Relaxed structures from a DFT study of an O dangling bond (backed by two Hf) near the interface of amorphous HfO2 on monolayer MoS2

They can include metastable forms and reference structures, such as a clean host or a free molecule. Learned potentials proposed many of the starting structures, and made any amorphous part.

A reaction's end (H10Hf46Mo16O96S32), relaxed in HSE06+D3(BJ):
200
Lattice="12.6898 0 0 0 10.9897 0 0 0 19.6023" pbc="T T T"
S 10.856 6.852 1.546
S 1.331 1.387 1.605
S 4.484 1.373 1.587
S 7.66 1.369 1.562
S 10.857 1.379 1.593
S 2.905 4.11 1.608
S 6.072 4.111 1.57
S 9.273 4.104 1.57
S 12.449 4.106 1.583
S 1.34 6.858 1.569
S 4.482 6.878 1.599
S 7.662 6.864 1.552
S 2.936 9.62 1.589
S 6.072 9.62 1.59
S 9.261 9.631 1.575
S 12.444 9.618 1.557
Mo 12.437 0.444 3.12
Mo 2.909 0.457 3.135
Mo 6.081 0.458 3.118
Mo 9.248 0.464 3.104
Mo 4.501 3.2 3.128
Mo 7.67 3.203 3.094
Mo 10.854 3.212 3.125
Mo 2.915 5.948 3.128
Mo 6.086 5.949 3.102
Mo 12.439 5.948 3.102
Mo 9.255 5.95 3.083
Mo 1.337 8.692 3.097
Mo 4.504 8.7 3.134
Mo 7.664 8.691 3.094
Mo 10.862 8.687 3.077
Mo 1.327 3.201 3.152
S 7.664 1.382 4.644
S 10.827 1.365 4.647
S 6.099 4.124 4.641
S 9.249 4.132 4.638
S 1.329 6.869 4.649
S 7.677 6.866 4.628
S 10.832 6.862 4.611
S 9.266 9.586 4.592
S 12.442 9.583 4.619
S 1.31 1.352 4.668
S 4.501 1.369 4.667
S 2.93 4.122 4.677
S 12.428 4.142 4.663
S 4.514 6.86 4.657
S 2.906 9.603 4.661
S 6.1 9.613 4.662
H 9.068 10.115 6.678
H 11.284 7.429 6.962
H 9.048 3.397 7.136
O 2.511 2.033 7.218
O 12.085 2.567 7.332
O 11.912 10.662 7.259
O 12.158 7.516 7.351
O 9.172 10.788 7.354
Hf 10.746 1.194 7.549
H 6.32 5.422 7.451
O 1.614 4.763 7.61
O 6.747 6.286 7.553
O 3.65 6.616 7.643
O 5.347 3.88 7.8
O 4.321 9.8 7.816
O 8.981 2.808 7.901
O 1.919 9.781 7.948
Hf 3.11 0.516 8.312
O 5.189 1.088 8.252
Hf 1.062 2.855 8.331
Hf 3.614 4.726 8.283
O 11.026 5.009 8.325
Hf 12.672 9.289 8.393
O 7.582 8.982 8.479
Hf 0.116 5.821 8.557
Hf 3.263 8.229 8.619
Hf 6.607 2.587 8.659
Hf 5.994 10.217 8.838
O 1.302 7.523 9.046
O 7.515 0.669 9.246
O 1.076 1.114 9.29
Hf 7.225 7.053 9.253
O 10.487 0.706 9.442
O 9.123 6.423 9.428
O 10.725 8.836 9.397
Hf 9.124 10.054 9.402
O 2.978 3.205 9.581
O 7.515 4.365 9.56
Hf 9.639 4.401 9.595
O 5.317 8.082 9.557
O 0.566 4.251 9.869
O 3.741 5.524 10.172
O 3.19 0.168 10.315
O 0.457 9.711 10.343
O 12.23 6.541 10.443
O 5.975 2.529 10.524
O 11.125 3.186 10.579
O 3.079 8.28 10.736
O 8.477 8.531 10.846
O 5.81 10.562 10.77
Hf 10.245 7.343 10.928
O 8.574 2.628 11.031
O 6.513 6.206 11.066
Hf 1.195 0.517 11.181
Hf 0.898 7.949 11.163
Hf 10.329 1.56 11.321
Hf 4.642 6.974 11.275
O 8.899 10.92 11.309
Hf 7.127 1.052 11.425
O 10.291 5.337 11.363
Hf 2.998 3.971 11.46
Hf 6.884 4.146 11.556
Hf 12.231 4.663 11.623
Hf 4.066 10.19 11.855
O 1.548 5.378 11.957
O 1.832 2.285 12.091
O 11.671 8.255 12.114
O 12.076 0.759 12.189
O 4.934 4.217 12.295
O 5.249 8.589 12.473
O 2.098 10.227 12.468
Hf 8.306 9.292 12.757
O 4.587 0.626 13.035
O 6.901 2.417 13.045
O 8.231 4.672 13.038
O 9.318 7.391 12.984
O 1.557 7.862 13.008
O 3.806 6.521 13.119
O 7.167 10.863 13.172
O 9.85 1.687 13.3
O 12.352 3.574 13.356
O 9.997 9.824 13.517
O 12.237 6.145 13.639
O 2.833 4.007 13.681
Hf 1.832 6.055 13.967
Hf 11.101 7.939 14.043
Hf 11.229 0.35 14.127
Hf 1.364 2.585 14.131
O 6.074 5.947 14.19
Hf 8.585 3.015 14.282
Hf 5.067 7.73 14.312
Hf 5.947 0.893 14.435
Hf 4.689 4.465 14.438
Hf 8.107 6.285 14.398
O 7.228 8.309 14.38
Hf 1.647 9.437 14.363
O 12.302 9.581 14.517
O 1.742 0.528 14.65
O 3.609 9.091 14.8
O 4.84 2.501 15.135
O 10.053 6.181 15.13
Hf 11.621 4.78 15.16
O 12.49 1.75 15.331
O 0.987 4.548 15.308
O 1.399 7.518 15.348
O 10.239 3.275 15.445
O 7.571 1.789 15.537
O 7.87 4.536 15.515
O 3.488 5.828 15.458
O 5.755 10.302 15.652
O 10.226 0.533 15.795
O 10.008 8.705 15.872
O 2.306 2.574 16.099
O 5.284 7.805 16.342
O 12.045 6.521 16.421
O 7.897 6.948 16.481
O 5.335 4.51 16.595
Hf 7.104 8.905 16.567
O 1.701 9.658 16.579
Hf 1.334 0.704 16.701
Hf 3.939 9.498 16.811
Hf 11.274 2.081 17.015
Hf 4.283 2.446 17.09
O 11.885 4.069 17.142
Hf 10.243 7.115 17.11
Hf 0.885 7.713 17.221
O 8.123 10.514 17.163
O 3.401 0.516 17.264
Hf 1.271 3.969 17.277
Hf 7.251 5.075 17.328
Hf 10.308 10.183 17.334
O 12.112 0.118 17.38
Hf 3.847 5.975 17.433
Hf 7.794 1.549 17.503
O 1.686 5.908 17.834
O 3.104 7.908 17.778
O 5.849 1.565 17.918
O 11.698 8.456 17.918
O 0.589 2.201 17.99
O 3.294 3.984 18.033
O 7.865 3.434 18.133
O 5.685 9.445 18.124
O 9.793 1.271 18.174
O 9.223 5.658 18.218
O 9.077 8.52 18.273
O 5.706 6.085 18.516
H 5.867 10.32 18.488
H 9.595 4.87 18.621
H 0.992 10.644 18.942
H 1.736 10.641 19.039
H 5.864 6.866 19.05
H 8.99 8.403 19.22

A reaction's end (H10Hf46Mo16O96S32), relaxed in HSE06+D3(BJ):
200
Lattice="12.6898 0 0 0 10.9897 0 0 0 19.6023" pbc="T T T"
S 1.26 1.023 1.611
S 4.407 1.029 1.623
S 7.581 1.028 1.587
S 10.778 1.034 1.61
S 2.834 3.78 1.615
S 5.99 3.787 1.581
S 9.191 3.792 1.571
S 12.376 3.788 1.581
S 1.261 6.543 1.609
S 4.4 6.545 1.632
S 7.584 6.547 1.589
S 10.782 6.546 1.579
S 5.987 9.268 1.64
S 9.174 9.287 1.642
S 12.375 9.282 1.608
S 2.828 9.251 1.676
Mo 9.17 0.139 3.141
Mo 12.362 0.118 3.149
Mo 1.252 2.864 3.146
Mo 4.422 2.868 3.146
Mo 7.592 2.875 3.101
Mo 10.778 2.891 3.115
Mo 6.01 5.612 3.128
Mo 9.181 5.627 3.104
Mo 12.361 5.62 3.122
Mo 10.784 8.364 3.133
Mo 2.83 0.116 3.174
Mo 6.001 0.12 3.152
Mo 2.833 5.611 3.153
Mo 1.243 8.352 3.174
Mo 4.421 8.354 3.192
Mo 7.581 8.356 3.155
S 9.178 3.802 4.637
S 1.235 1.036 4.691
S 4.423 1.042 4.695
S 7.583 1.065 4.666
S 10.757 1.072 4.657
S 2.842 3.783 4.685
S 6.026 3.782 4.657
S 12.356 3.806 4.653
S 1.243 6.514 4.693
S 4.435 6.502 4.691
S 7.604 6.517 4.661
S 10.761 6.524 4.651
S 2.826 9.268 4.723
S 6.015 9.283 4.713
S 9.184 9.27 4.656
S 12.351 9.281 4.677
H 9.051 10.15 6.679
H 11.23 7.513 7.027
H 9.018 3.464 7.119
O 2.468 2.102 7.192
O 12.063 2.644 7.341
O 11.934 10.743 7.257
O 9.18 10.839 7.336
O 12.125 7.601 7.362
Hf 10.743 1.253 7.527
H 6.298 5.534 7.456
O 1.607 4.851 7.591
O 6.706 6.407 7.559
O 3.629 6.735 7.62
O 5.337 3.997 7.786
O 4.317 9.904 7.807
O 8.945 2.9 7.902
O 1.916 9.877 7.955
O 5.181 1.199 8.236
Hf 3.102 0.612 8.298
Hf 1.052 2.947 8.319
Hf 3.606 4.847 8.267
O 11.029 5.093 8.322
Hf 12.672 9.372 8.408
Hf 0.113 5.916 8.545
O 7.567 9.086 8.473
Hf 6.599 2.698 8.642
Hf 3.262 8.334 8.623
Hf 5.988 10.329 8.829
O 1.299 7.614 9.038
O 7.512 0.777 9.226
O 1.074 1.217 9.291
Hf 7.215 7.161 9.255
O 10.48 0.8 9.426
O 9.119 6.531 9.414
O 10.719 8.943 9.397
Hf 9.111 10.154 9.396
O 7.496 4.492 9.548
O 2.982 3.32 9.554
Hf 9.624 4.502 9.586
O 5.304 8.194 9.562
O 0.592 4.36 9.877
O 3.719 5.66 10.147
O 3.19 0.276 10.301
O 12.206 6.646 10.42
O 0.47 9.801 10.353
O 5.971 2.644 10.508
O 11.129 3.297 10.561
O 3.068 8.387 10.744
O 8.468 8.644 10.839
O 5.816 10.679 10.761
Hf 10.235 7.452 10.922
O 8.578 2.749 10.997
O 6.508 6.329 11.067
Hf 1.195 0.624 11.18
Hf 0.898 8.024 11.165
O 8.892 0.048 11.297
Hf 10.328 1.672 11.299
Hf 4.633 7.083 11.286
Hf 7.124 1.173 11.41
Hf 2.954 4.114 11.422
O 10.277 5.442 11.357
Hf 6.867 4.267 11.539
Hf 12.217 4.782 11.605
Hf 4.069 10.31 11.841
O 1.528 5.566 11.932
O 1.817 2.42 12.067
O 11.668 8.362 12.101
O 12.073 0.88 12.172
O 4.905 4.372 12.256
O 5.247 8.714 12.464
O 2.118 10.367 12.477
Hf 8.308 9.424 12.747
O 4.593 0.75 13.017
O 6.901 2.55 13.018
O 8.216 4.803 13.02
O 9.317 7.521 12.973
O 1.549 8.015 13.016
O 3.799 6.661 13.138
O 7.171 0.008 13.167
O 9.851 1.821 13.278
O 12.345 3.716 13.342
O 10.005 9.959 13.497
O 2.803 4.168 13.64
O 12.235 6.287 13.642
Hf 1.813 6.204 13.967
Hf 11.101 8.076 14.035
Hf 11.232 0.487 14.112
Hf 1.354 2.737 14.108
O 6.066 6.094 14.178
Hf 8.584 3.151 14.263
Hf 5.072 7.886 14.317
Hf 5.941 1.03 14.422
Hf 4.665 4.628 14.401
Hf 8.102 6.417 14.38
O 7.233 8.446 14.366
Hf 1.652 9.583 14.366
O 12.303 9.719 14.516
O 1.723 0.675 14.622
O 3.607 9.235 14.822
O 4.845 2.668 15.08
O 10.048 6.322 15.118
Hf 11.61 4.924 15.157
O 12.488 1.902 15.319
O 0.971 4.705 15.295
O 10.235 3.413 15.431
O 1.394 7.674 15.355
O 7.567 1.931 15.516
O 7.87 4.673 15.5
O 3.464 5.954 15.461
O 5.767 10.441 15.646
O 10.236 0.676 15.781
O 9.992 8.849 15.855
O 2.303 2.754 16.056
O 5.301 7.956 16.337
O 12.034 6.668 16.417
O 7.904 7.08 16.463
O 5.332 4.654 16.577
Hf 7.137 9.047 16.553
O 1.708 9.822 16.628
Hf 1.333 0.869 16.66
Hf 3.959 9.649 16.83
Hf 11.277 2.221 17.01
Hf 4.294 2.625 17.041
O 3.418 0.717 17.126
O 11.882 4.208 17.137
Hf 10.227 7.259 17.097
O 8.134 10.673 17.143
Hf 0.878 7.859 17.222
Hf 1.27 4.121 17.261
Hf 7.249 5.216 17.313
Hf 10.318 10.328 17.316
O 12.124 0.269 17.377
Hf 3.844 6.11 17.43
Hf 7.788 1.696 17.482
O 1.669 6.056 17.835
O 3.112 8.029 17.757
O 5.839 1.726 17.891
O 11.674 8.603 17.906
O 0.616 2.343 17.976
O 3.288 4.134 18.024
O 7.858 3.578 18.124
O 5.745 9.555 18.122
O 9.791 1.427 18.162
O 9.222 5.793 18.208
O 9.047 8.67 18.237
O 5.713 6.238 18.503
H 5.942 10.402 18.537
H 9.597 5.003 18.602
H 3.43 10.68 18.897
H 5.878 7.051 18.986
H 3.361 9.973 19.146
H 8.963 8.611 19.193
